Calculated properties

At the PBEsol level, CsKIn2O2 (space group Cm) shows an average volume per atom of 24.9 A^3/atom.
According to PBEsol, CrC2 (space group P6_422) has an average volume per atom of 7.0 A^3/atom.
According to HSE06, CuPt2Zn (space group I-4m2) has an average volume per atom of 14.2 A^3/atom.
According to PBEsol, Zn2RhCu (space group P4mm) has an average volume per atom of 12.9 A^3/atom.